Simulation summary

Au2HgIn2Sn [P-4m2] | r2SCAN | ΔH_f -0.18 eV/atom
CoMoTeO6 [P21212] | r²SCAN+U+rVV10 | ΔH_f -1.55 eV/atom
Zr2TaC2 [C2/c] | r2SCAN | ΔH_f -0.81 eV/atom
Nb2BS [P63/mmc] | r2SCAN | ΔH_f -1.02 eV/atom
Ag2BiO3 [Pnn2] | HSE06 | ΔH_f -0.48 eV/atom
SrRhGe2 [Cmcm] | r2SCAN | ΔH_f -0.70 eV/atom
η-AuSn4 [Ccce] | r2SCAN | ΔH_f 0.03 eV/atom; vs measured: AuSn4 (η, Aea2): formation enthalpy -38.7 kJ/mol (273 K)
Y3NiAl3Ge2 [P-62m] | r2SCAN | ΔH_f -0.81 eV/atom
Cu2TeSe2 [C2/m] | PBEsol | ΔH_f 0.03 eV/atom
Y3ZnS2 [Cmcm] | r2SCAN | ΔH_f -1.64 eV/atom
LaFeRhSi2 [I-4m2] | r2SCAN | ΔH_f -0.79 eV/atom
BaPt3Si [P4mm] | r2SCAN | ΔH_f -0.90 eV/atom
Zr6ON [P-31c] | r2SCAN | ΔH_f -1.26 eV/atom
GaRh2V3O12 [P-1] | r²SCAN+U | ΔH_f -1.91 eV/atom
Sr3Ga2O6 [R3] | r2SCAN | ΔH_f -2.63 eV/atom
MgSnAsP [Cc] | r²SCANh | ΔH_f -0.42 eV/atom